Calculated properties

- cobalt difluoride (CoF2) in No. 136: rev-vdW-DF2 (remark: open d shells are described poorly without a U) d_min(Co-Co) 3.200 angstrom, d_min(Co-F) 2.005 angstrom, d_min(F-F) 2.614 angstrom
- the Σ3 (112)[1-10] symmetric tilt grain boundary in fluorite CoSi2: r2SCAN smallest distance between two Co atoms 2.41 angstrom, minimum Co–Si separation 2.22 angstrom, smallest distance between two Si atoms 2.42 angstrom
- cobalt metal (Co) in No. 194, in compression along [0001], other stresses relaxed: PBEsol min. Co-Co distance at max. stress (neighbors defined at zero strain) 2.26 angstrom, longest Co–Co bond length at peak stress (bonds as defined in the unstrained crystal) 2.63 angstrom
- Co solute at the Σ9 (114)[1-10] STGB in fcc Cu, substituting for Cu, 3.69 solute atoms per nm²: r2SCAN (remark: a lower structure may exist; the solute's site lies off the boundary plane) smallest distance between two Co atoms 2.53 angstrom, minimum Co–Cu separation 2.60 angstrom, Co solute Bader net charge 0.20 e, dilation normal to the GB plane relative to the clean GB 0.02 angstrom, magnetic moment at the Co solute site 1.91 Bohr magnetons